Calculated properties

Zn on Si's site next to interstitial Li in diamond cubic Si (space group Fd-3m) (charge 0, spin 1/2, about C1 symmetry, nucleus: Si with 4 Si at 2.35 to 2.36 Å, 3.81 Å from the atom with the most spin) was studied in r2SCAN on HSE06 geometries (remark: probably depends on the cell's size; the isotropic part lacks core polarization), where its A_iso(²⁹Si) equals -8.20 MHz and its anisotropic ²⁹Si hyperfine constant b (A∥ = a + 2b) equals -3.10 MHz.
Within PBEsol on HSE06 geometries, Au on Si's site in 3C-SiC (space group F-43m) (3C polytype, charge 0, spin 3/2, about Td symmetry, nucleus: Si with 4 C at 1.88 to 1.89 Å, 6.18 Å from the atom with the most spin, mean of 12 alike) (remark: the isotropic part lacks core polarization) is found to have an A_iso(²⁹Si) of -0.53 MHz and an anisotropic ²⁹Si hyperfine constant b (A∥ = a + 2b) of -0.37 MHz.